Computed values

According to DFT-r2SCAN, tetragonal InScSe$_{2}$ [#123] has a volume of 23.6 Å³/atom.
At the PET-OMat-S (machine-learned potential) level, hexagonal FeNi$_{5}$ [#189] (remark: without LO-TO splitting) shows a highest zone-center phonon of 289 cm-1.